beta-Si3N4, scandium dopant on a silicon site, charge -1, atom: N with 2 Si at 1.66 to 1.67 Å and 1 Sc at 1.99 Å, 2.0 Å from the defect by r²SCAN ΔSCF (remark: such values missed their lab check) → core-level N 1s binding-energy shift (relative to the same site in the perfect crystal) -1.89 eV, core-level N 1s binding-energy shift (relative to the mean over N's sites in the perfect crystal) -1.79 eV, initial-state part of the N 1s shift (relative to the same site in the perfect crystal) -1.76 eV, final-state (screening) part of the N 1s shift (relative to the same site in the perfect crystal) -0.13 eV